Sc$_2$Se$_3$ (#71)
functional: revPBE0
computed direct band gap: 2.932 eV
expt.: Sc2Se3 (Fddd): band gap = 2.13 eV

CuV$_3$N (#221)
functional: HSE06
K$_0$: 243 GPa